Computed values

Within G0W0 with spin-orbit coupling, Zn4SeS3 in I-42m, tetragonal is found to have a calculated band gap of 3.4 eV.

Within r²SCANh, GaPa3N6 in Cmc21, orthorhombic is found to have a static dielectric constant of 34.